Simulation summary

* Hf3FeRh2 (#123): AM05 magnetic moment 0.04 μ_B/atom
* BaScRhO6 (#163), (0001) in-plane biaxial strain of -2%: HSE06 magnetic moment 0.22 μ_B/atom
* FeSnPb2O6 (R-3), R-3 order with 100% unlike pairs: rVV10 magnetic moment 0.20 μ_B/atom
* Lu4Sc2RhO12 (#1): r²SCAN+rVV10 magnetic moment 0.16 μ_B/atom
* Fe3Al4 (#139): r²SCAN+SOC magnetic moment 0.83 μ_B/atom
* Hf2VS2Se4 (P-3m1), -0.8% uniaxial strain along [0001]: r²SCAN+rVV10 magnetic moment 0.12 μ_B/atom
* CrTiH5 (#71): r²SCAN+rVV10 magnetic moment 0.42 μ_B/atom
* C10H24Cu2N4O8 (P-1), at 4 GPa: LDA (remark: not the ground state) magnetic moment 0.00 μ_B/atom
* Cu3As2O8 (#2), -0.75% [100] uniaxial strain: r2SCAN (remark: not the ground state) magnetic moment 0.23 μ_B/atom
* MnFe8Pt2Pd (#38): HSE06 (remark: not the ground state) magnetic moment 2.51 μ_B/atom
* Ba2MnAl2O6 (#166): HSE06 magnetic moment 0.45 μ_B/atom
* Mn4Ir3PtSn4 (#215), parallel spins: PBEsol magnetic moment 1.11 μ_B/atom
* terbium monotelluride (TbTe) (#225): PBEsol (remark: doubtful: the cells may be in different spin or electronic states, so their differences needn't come from the stated change) magnetic moment 2.81 μ_B/atom
* TiPt2CoGe2 (#187), P = 6 GPa: HSE06 magnetic moment 0.35 μ_B/atom
* anti-ThCr2Si2-type Gd2BiO2: HSE06 magnetic moment 2.80 μ_B/atom
* MnPd2Al4 (#166), AFM, alternating (10-11) planes: PBEsol magnetic moment 0.00 μ_B/atom